Calculated properties

crystal; space group; case; method; result
TaW2Al6; C222; -; EAM (force field); frequency of the lowest Γ-point optical mode (negative values denote imaginary frequencies) -67.14 cm⁻¹
SbO2IF8; P21/c; at 8 GPa; rVV10; frequency of the lowest Γ-point optical mode (negative values denote imaginary frequencies) 68.30 cm⁻¹
Co2 Nb1 Pb1; #225; -; DFT-PBEsol; "frequency of the lowest Γ-point optical mode (negative values denote imaginary frequencies) 88.78 cm⁻¹; reflectance R at λ = 589 nm 55.39 %; n(589 nm) 4.655; k at 589 nm 3.124; n(193 nm) 1.649"
Au3 Ca1 Ni2; #191; -; SevenNet-0 (machine-learned potential); frequency of the lowest Γ-point optical mode (negative values denote imaginary frequencies) 14.21 cm⁻¹
TiFePt2; I4/mmm; -; EAM (force field); frequency of the lowest Γ-point optical mode (negative values denote imaginary frequencies) 107.8 cm⁻¹
Hf2ZrVO8; P-42m; -; PET-OMat-S (machine-learned potential); frequency of the lowest Γ-point optical mode (negative values denote imaginary frequencies) 94.24 cm⁻¹
Pt1 Ru2 Ti1; #11; -; PET-OMat-S (machine-learned potential); frequency of the lowest Γ-point optical mode (negative values denote imaginary frequencies) 97.85 cm⁻¹
Cu4CdAl; C2/m; -; PET-OMAD-S (machine-learned potential); frequency of the lowest Γ-point optical mode (negative values denote imaginary frequencies) 54.98 cm⁻¹